Q: What does transition-state theory on rev-vdW-DF2//r2SCAN+rVV10 give for the reaction Si3H8 → SiH2(SiH3)* + SiH3* on amorphous HfO2 with 6.7 OH per nm² (1.19 nm² cell, gas at 10 Pa) (remark: this method missed its lab check on sticking probabilities; a higher saddle may lie on the way; a lower path may exist; one patch of a glass that a learned potential made; other bonds change too; the product can fall back, so it assumes a further step that takes 1 s; with estimated vibrations)?
A: The log10 of the net turnover frequency in s⁻¹ at 150 °C, neglecting competing reactions is -10.9, the log10 of the net turnover frequency in s⁻¹ at 250 °C, neglecting competing reactions is -11.7, the log10 of the net turnover frequency in s⁻¹ at 350 °C, neglecting competing reactions is -12.2 and the log10 of the net turnover frequency in s⁻¹ at 450 °C, neglecting competing reactions is -12.6.